DFT results

| Compound | Functional | Energy at the lower step edge relative to the terrace [eV] |
|---|---|---|
| isolated Ni adatom at a close-packed step edge of Cu(100) | r2SCAN+rVV10 | -0.506 |
| isolated Sn adatom at a close-packed step edge of Au(100) | r2SCAN+rVV10 | -0.030 |